{"compound": "Mg7Bi", "space_group": "P-6m2", "method": "DFT (r2SCAN)", "average QTAIM atomic volume of Mg [Å3]": 14.5, "average QTAIM atomic volume of Bi [Å3]": 53.2}
{"compound": "rhombohedral SnMg4Ge", "space_group": "No. 166", "method": "DFT (r2SCAN)", "average QTAIM atomic volume of Mg [Å3]": 7.7, "average QTAIM atomic volume of Sn [Å3]": 58.1, "average QTAIM atomic volume of Ge [Å3]": 52.7}
{"compound": "PtRh5Te8", "space_group": "F-43m", "method": "DFT (r2SCAN)", "average QTAIM atomic volume of Pt [Å3]": 27.2, "average QTAIM atomic volume of Rh [Å3]": 18.9, "average QTAIM atomic volume of Te [Å3]": 26.5}
{"compound": "orthorhombic AlPt5Pd2", "space_group": "No. 55", "method": "DFT (r2SCAN)", "average QTAIM atomic volume of Pd [Å3]": 14.5, "average QTAIM atomic volume of Pt [Å3]": 17.0, "average QTAIM atomic volume of Al [Å3]": 5.3}
{"compound": "tetragonal Ce2LaO4I", "space_group": "No. 123", "method": "r²SCAN+U", "average QTAIM atomic volume of La [Å3]": 18.1, "average QTAIM atomic volume of Ce [Å3]": 20.9, "average QTAIM atomic volume of O [Å3]": 14.8, "average QTAIM atomic volume of I [Å3]": 47.0}
{"compound": "tetragonal PdIr2Rh3", "space_group": "No. 123", "method": "DFT (r2SCAN)", "average QTAIM atomic volume of Rh [Å3]": 13.5, "average QTAIM atomic volume of Ir [Å3]": 14.7, "average QTAIM atomic volume of Pd [Å3]": 14.6}
{"compound": "tetragonal Ga4PtNi", "space_group": "No. 123", "method": "DFT (r2SCAN)", "average QTAIM atomic volume of Ni [Å3]": 14.7, "average QTAIM atomic volume of Pt [Å3]": 23.5, "average QTAIM atomic volume of Ga [Å3]": 14.6}
{"compound": "tetragonal Ni4FeTi5", "space_group": "No. 123", "method": "DFT (r2SCAN)", "average QTAIM atomic volume of Ti [Å3]": 10.2, "average QTAIM atomic volume of Fe [Å3]": 15.8, "average QTAIM atomic volume of Ni [Å3]": 16.7}
{"compound": "monoclinic CuAs2", "space_group": "No. 14", "method": "DFT (r2SCAN)", "average QTAIM atomic volume of Cu [Å3]": 14.9, "average QTAIM atomic volume of As [Å3]": 21.7}
{"compound": "tetragonal Ag4RhMg5", "space_group": "No. 123", "method": "DFT (r2SCAN)", "average QTAIM atomic volume of Mg [Å3]": 6.0, "average QTAIM atomic volume of Rh [Å3]": 27.8, "average QTAIM atomic volume of Ag [Å3]": 28.8}
{"compound": "monoclinic Au2IrRuLa6", "space_group": "No. 14", "method": "DFT (r2SCAN)", "average QTAIM atomic volume of La [Å3]": 27.0, "average QTAIM atomic volume of Ru [Å3]": 31.4, "average QTAIM atomic volume of Ir [Å3]": 33.9, "average QTAIM atomic volume of Au [Å3]": 39.0}
{"compound": "C10H10BrNO3S", "space_group": "P-1", "method": "r²SCAN+rVV10", "average QTAIM atomic volume of C [Å3]": 9.5, "average QTAIM atomic volume of H [Å3]": 5.9, "average QTAIM atomic volume of O [Å3]": 18.6, "average QTAIM atomic volume of N [Å3]": 11.5, "average QTAIM atomic volume of S [Å3]": 5.7, "average QTAIM atomic volume of Br [Å3]": 35.9}
{"compound": "Zr5Fe4Au", "space_group": "P4/mmm", "method": "DFT (r2SCAN)", "average QTAIM atomic volume of Zr [Å3]": 14.9, "average QTAIM atomic volume of Fe [Å3]": 18.6, "average QTAIM atomic volume of Au [Å3]": 24.6}
{"compound": "tetragonal Ge3O4", "space_group": "No. 135", "method": "DFT (r2SCAN)", "average QTAIM atomic volume of Ge [Å3]": 13.9, "average QTAIM atomic volume of O [Å3]": 12.3}
{"compound": "monoclinic Sc4AsPTe2", "space_group": "No. 10", "method": "DFT (r2SCAN)", "average QTAIM atomic volume of Sc [Å3]": 11.6, "average QTAIM atomic volume of As [Å3]": 30.8, "average QTAIM atomic volume of P [Å3]": 29.3, "average QTAIM atomic volume of Te [Å3]": 36.5}
{"compound": "Mn3FeN4", "space_group": "I-42m", "method": "DFT (r2SCAN)", "average QTAIM atomic volume of Mn [Å3]": 9.4, "average QTAIM atomic volume of Fe [Å3]": 9.8, "average QTAIM atomic volume of N [Å3]": 12.5}
{"compound": "NaGeAs3", "space_group": "P21/m", "method": "r²SCAN+rVV10", "average QTAIM atomic volume of Na [Å3]": 9.9, "average QTAIM atomic volume of Ge [Å3]": 26.2, "average QTAIM atomic volume of As [Å3]": 28.2}
{"compound": "Au5Ga2Bi2", "space_group": "P-1", "method": "DFT (r2SCAN)", "average QTAIM atomic volume of Au [Å3]": 24.1, "average QTAIM atomic volume of Ga [Å3]": 14.2, "average QTAIM atomic volume of Bi [Å3]": 30.2}
{"compound": "orthorhombic PtRhRu", "space_group": "No. 44", "method": "DFT (r2SCAN)", "average QTAIM atomic volume of Ru [Å3]": 13.3, "average QTAIM atomic volume of Rh [Å3]": 13.5, "average QTAIM atomic volume of Pt [Å3]": 15.6}
{"compound": "trigonal Ti3SiCN", "space_group": "No. 164", "method": "DFT (r2SCAN)", "average QTAIM atomic volume of Ti [Å3]": 8.6, "average QTAIM atomic volume of Si [Å3]": 20.2, "average QTAIM atomic volume of C [Å3]": 12.3, "average QTAIM atomic volume of N [Å3]": 11.4}
{"compound": "monoclinic ZnAu4Sr", "space_group": "No. 12", "method": "DFT (r2SCAN)", "average QTAIM atomic volume of Sr [Å3]": 18.9, "average QTAIM atomic volume of Au [Å3]": 23.5, "average QTAIM atomic volume of Zn [Å3]": 13.9}
{"compound": "orthorhombic Al3Fe2La5", "space_group": "No. 63", "method": "DFT (r2SCAN)", "average QTAIM atomic volume of La [Å3]": 28.0, "average QTAIM atomic volume of Fe [Å3]": 22.8, "average QTAIM atomic volume of Al [Å3]": 26.8}
{"compound": "monoclinic Ti6P2O", "space_group": "No. 12", "method": "DFT (r2SCAN)", "average QTAIM atomic volume of Ti [Å3]": 12.1, "average QTAIM atomic volume of P [Å3]": 20.6, "average QTAIM atomic volume of O [Å3]": 10.1}
{"compound": "Mn4B3", "space_group": "Pnma", "method": "DFT (r2SCAN)", "average QTAIM atomic volume of Mn [Å3]": 9.4, "average QTAIM atomic volume of B [Å3]": 8.3}